Calculated properties

According to DFT-r2SCAN, PdCu₂Zn₈ [Imm2] has a mean atomic volume of 13.8 Å³/atom. At the DFT-r2SCAN level, RbHClF [Ima2] shows a mean atomic volume of 21.7 Å³/atom. At the r2SCAN+U level, Cs₂NaPuBr₅ [Cmc2₁] shows a mean atomic volume of 38.8 Å³/atom. At the DFT-r2SCAN level, CaGeS₂ [Pmn2₁] shows a mean atomic volume of 22.1 Å³/atom. According to DFT-r2SCAN, Ca₃YAu₄ [Im3̄m] has a mean atomic volume of 23.2 Å³/atom. According to r2SCAN+rVV10, BaAg₄Br₆ [I4̄2m] has a mean atomic volume of 30.1 Å³/atom. According to DFT-r2SCAN, IrPTe [Pca2₁] has a mean atomic volume of 18.7 Å³/atom. According to r2SCAN+rVV10, C₂₂H₂₈Br₂N₄O₂PdS₂ [P1̄] has a mean atomic volume of 10.1 Å³/atom.